Computed values

| Crystal | Space group | Case | Method | Surface formation energy [J m⁻²] |
|---|---|---|---|---|
| Ca3 Nb2 O8 | #166 | (10-11) slab | DFT-r2SCAN | 0.60 |